## orthorhombic Cd5S5HBr [Pmn21, No. 31]
HSE06+D3 results
formation energy: -0.7 eV per atom

## trigonal P2O5 [P321, No. 150]
r2SCAN meta-GGA results
formation energy: -2.0 eV per atom
lab value: P4O10 (phase not stated): formation enthalpy -713.2 kcal/mol (298 K, relative to white phosphorus)